DFT results

tetragonal intermetallic Sc3PtNi2 (P4/mmm) / GGA-PBEsol / bulk modulus: 129 GPa